trigonal KLaPbF6 [P3, trigonal] | PBEsol (remark: without LO-TO splitting) | maximum zone-center phonon frequency (no LO-TO splitting) 392 cm-1
Pd3Ni3Ge2Si [P-62m] | MACE-MPA-0 (machine-learned potential) | Voigt–Reuss–Hill shear modulus 55.65 GPa | polycrystalline Young's modulus (Hill) 149.7 GPa | elastic stiffness coefficient c11 235.1 GPa | elastic stiffness coefficient c12 115.9 GPa | elastic stiffness coefficient c13 139.2 GPa | elastic stiffness coefficient c33 190.4 GPa
CoSi [Pnma], +2.4% biaxial strain in the (001) plane, other dimensions held | optB88-vdW | near-Fermi-level density of states (DOS, window half-width ≈ 0.2 eV) 0.738 states/eV per atom | strain energy 17.46 meV/atom | avg. in-plane stress (+ = tension) 9.132 GPa
trigonal SrLa3Al8 [P3m1, trigonal] | PBEsol | near-Fermi-level density of states (DOS, window half-width ≈ 0.4 eV) 0.605 states/eV per atom | Voigt–Reuss–Hill shear modulus 38.52 GPa | polycrystalline Young's modulus (Hill) 96.60 GPa | elastic stiffness coefficient c11 128.5 GPa | elastic stiffness coefficient c12 32.39 GPa | elastic stiffness coefficient c13 45.03 GPa
trigonal VSSe [P3m1, trigonal] | r²SCAN+rVV10 | near-Fermi-level density of states (DOS, window half-width ≈ 0.4 eV) 0.250 states/eV per atom | near-EF spin polarization -26.50 % | maximum local spin moment 1.065 μB
tetragonal Tl2CdF4 [I4/mmm, tetragonal] | PET-MAD-S 1.6 (machine-learned potential) (remark: without LO-TO splitting) | maximum zone-center phonon frequency (no LO-TO splitting) 434 cm-1
tetragonal CdAg2I4 [I-42m, tetragonal] | vdW-DF3-opt2 | E_f -0.6 eV per atom
tetragonal LaAgMgAl4 [P4/mmm, tetragonal], in the LaAgMgIn4 lattice | r²SCAN | near-Fermi-level density of states (DOS, window half-width ≈ 0.2 eV) 0.471 states/eV per atom
cubic SbRh3 [Pm-3m, cubic], (001)-plane biaxial strain: +1.2% | r²SCAN | mass per unit volume 11.67 g/cm^3 | mean nearest-neighbour distance 2.777 Å | shortest bond length from Sb to its first coordination sphere 2.777 Å | longest Sb bond length in the first coordination shell 2.809 Å | εzz (z normal to the (001) plane) -1.128 %
tetragonal ScZrRuPt [I-4m2, tetragonal] | PET-OMat-S (machine-learned potential) | volume per atom 18 Å3/atom
trigonal YPd2As2 [P-3m1, trigonal] | HISS+SOC | near-Fermi-level density of states (DOS, window half-width ≈ 0.2 eV) 0.532 states/eV per atom
tetragonal AgCr2BiCl8 [I422, tetragonal] | EV93 (remark: not the ground state) | maximum local spin moment 3.682 μB